First-principles data

PET-MAD (a learned potential) run on S hopping along Si³⁺-O-Si⁴⁺ at a Si(001)/SiO2 interface, model A (across 28: Si-O-Si 167°) finished: energy change ΔE of the diffusion jump = 0.435 eV, activation barrier Ea for the diffusion jump = 0.669 eV
PET-MAD (a learned potential) run on As making the Si(0)-Si(+3)-O diffusion jump at the (110)-oriented Si/SiO2 boundary subjected to -1.2% strain (structural model A, entry no. 43: 2.37 Å Si-Si bond, 145° Si-O-Si angle) finished: energy change ΔE of the diffusion jump = 1.60 eV, activation barrier Ea for the diffusion jump = 2.15 eV
HSE06 run on N hopping along O-Si⁴⁺-NH(for O) in amorphous SiO2, model C (around 33: Si-O-Si 126° and 155°) finished: energy change ΔE of the diffusion jump = -1.30 eV, activation barrier Ea for the diffusion jump = 2.05 eV
HSE06 run on Si diffusion via the O–Si⁴⁺–O path around site 25 in a-SiO2 model E (∠Si–O–Si = 120° and 124°, strain ε = +1.5%) finished: energy change ΔE of the diffusion jump = 0.516 eV, activation barrier Ea for the diffusion jump = 1.63 eV
HSE06 (CP2K, on relaxed structures, test path: True) run on O hopping along O-Si⁴⁺-SiH2(for O) at a Si(110)/SiO2 interface, model D (around 16: Si-O-Si 129° and 152°) finished: energy change ΔE of the diffusion jump = -5.30 eV, activation barrier Ea for the diffusion jump = 1.16 eV
r2SCAN (VASP, on a learned potential's structure) run on P hopping along Si³⁺-S(for O)-Si⁴⁺ at a Si(001)/SiO2 interface, model B (across 10: Si-O-Si 138°) with charge +1 finished: energy change ΔE of the diffusion jump = 0.148 eV, activation barrier Ea for the diffusion jump = 0.396 eV
PET-MAD (a learned potential) run on oxygen migration via Si³⁺–Si³⁺–O in model B of the Si(001)/SiO2 interface (entry 1, d(Si–Si) = 2.26 Å, ∠Si–O–Si = 123°) at a strain of +5.0% finished: energy change ΔE of the diffusion jump = 5.19 eV, activation barrier Ea for the diffusion jump = 5.67 eV
PET-MAD (a learned potential) run on C hopping along O-Si⁴⁺-O at a Si(110)/SiO2 interface, model A (around 8: Si-O-Si 129° and 153°) finished: energy change ΔE of the diffusion jump = -0.172 eV, activation barrier Ea for the diffusion jump = 1.82 eV
HSE06 run on Si(0)-Si(III)-O hop of Li at the interface of (110) silicon with SiO2 (structural model H, entry 52, 2.31 Å Si-Si bond, 146° Si-O-Si angle) finished: energy change ΔE of the diffusion jump = -1.21 eV, activation barrier Ea for the diffusion jump = 0.0881 eV
HSE06 run on Pt diffusion along Si⁴⁺–O–Si⁴⁺ in a-SiO2 (model A, crossing 6, ∠Si–O–Si = 126°) finished: energy change ΔE of the diffusion jump = 0.511 eV, activation barrier Ea for the diffusion jump = 0.989 eV
PET-MAD (a learned potential) run on Be migration along Si²⁺-O-Si⁴⁺ at the Si(001)/SiO2 interface (model B, across site 21, Si-O-Si angle 150°) finished: energy change ΔE of the diffusion jump = 0.967 eV, activation barrier Ea for the diffusion jump = 1.76 eV
PET-MAD (a learned potential) run on C hopping along Si³⁺-CH2(for O)-Si³⁺ at a Si(110)/SiO2 interface, model D (across 29: Si-O-Si 160°) at +5.0% strain finished: energy change ΔE of the diffusion jump = 0.764 eV, activation barrier Ea for the diffusion jump = 0.764 eV